First-principles data

Compound, Case, Method, Remark, Result
unsupported 5-cation-layer HfO2 (111) slab cleaved from the monoclinic P21/c phase, with 1 × (O replaced by 2 Cl) on each face per 49 Å² cell, r2SCAN on r2SCAN+rVV10 geometries, not checked against measurements, "surface energy σ (mean of both faces, relative to the crystal and free HCl and H2O at 0 K) 0.99 J m⁻²; energy measured from bulk monoclinic (P21/c) and reservoirs of free HCl and H2O at 0 K 299.7 meV per cation; reaction energy ΔEr of the pristine film with HCl, releasing H2O, per O replaced by 2 Cl (negative if favourable) -1.513 eV; abs(E_vac(top face) − E_vac(bottom face)) 0.00 eV"
unsupported 2-cation-layer ZrO2 (001) slab cleaved from the monoclinic P21/c phase, with 2 H2O taken up on each face per 27 Å² cell, LDA on r2SCAN+rVV10 geometries, the same calculation in r2SCAN+rVV10 missed its lab check, "surface energy σ (mean of both faces, relative to the crystal and free H2O at 0 K) -0.39 J m⁻²; E_ads per H2O on the clean slab (negative if exothermic) -1.991 eV"
free-standing (11-20)-cut membrane of corundum-structured Al2O3 (R-3c) comprising 6 cationic layers, "indexed on a 4.8 × 4.8 × 13.0 Å cell, with 4 H2O taken up on each face per 36 Å² cell", one-shot HSE06 on r2SCAN+rVV10 orbitals and geometries, the same calculation in r2SCAN+rVV10 missed its lab check, "surface energy σ (mean of both faces, relative to the crystal and free H2O at 0 K) -0.25 J m⁻²; E_ads per H2O on the clean slab (negative if exothermic) -1.318 eV"
"freestanding Hf0.5Zr0.5O2 membrane with (011) faces and 7 cation layers, derived from the centrosymmetric Pbcn polymorph", "indexed on a 4.9 × 5.7 × 5.2 Å cell, Hf and Zr in alternate planes, bare", PBEsol on r2SCAN+rVV10 geometries, not checked against measurements, surface energy σ (mean of both faces) 1.57 J m⁻²; relative energy with the bulk monoclinic (P21/c) phase set to zero 682.3 meV per cation; parent bulk phase energy with the monoclinic (P21/c) bulk set to zero 146.2 meV per cation; abs(E_vac(top face) − E_vac(bottom face)) 0.24 eV
unsupported slab model of β-Ga2O3(001) built from 6 cation layers of the C2/m crystal, "indexed on a 12.2 × 3.0 × 5.8 Å cell, 2×1 cell, with 2 × (O replaced by NH) on each face per 37 Å² cell", r2SCAN+rVV10, not checked against measurements, "surface energy σ (mean of both faces, relative to the crystal and free NH3 and H2O at 0 K) 2.10 J m⁻²; energy relative to the bulk β (C2/m) phase and free NH3 and H2O at 0 K 407.8 meV per cation; formation energy per NH replacing one O of the pristine slab, using NH3 and producing H2O (negative if favorable) 0.273 eV"